Simulation summary

1. NiSr (space group R3̄m, #166): r2SCAN+rVV10 quadrupole coupling size (Ni) 10.1 MHz, highest NQR line (Ni) 5.04 MHz
2. Tc₂H (space group P3̄m1, #164): r2SCAN volume 10.1 Å³/atom
3. NiNbTi (space group Fmmm, #69): r2SCAN states at the Fermi level per eV per atom of its element (Ti 3d) 1.18, states at the Fermi level per eV per atom of its element (Nb 4d) 0.71, states at the Fermi level per eV per atom of its element (Ni 3d) 0.29
4. Ba2AlSbO6 (space group Fm-3m): HSE06 calculated band gap 3.27 eV